## bixbyite In2O3, gallium–nitrogen complex (Ga_In–N_O), charge 0, spin 1/2, on the In site with 6 O at a mean 2.19 Å, about C1 symmetry, nucleus: In with 5 O at 2.10 to 2.22 Å and 1 N at 2.49 Å, 2.49 Å from the atom with the most spin
DD-PBE0 on HSE06 geometries results
quadrupole coupling eQVzz/h of ¹¹⁵In: -129 MHz
net spin on the atom (in its Voronoi cell): 0.013 electrons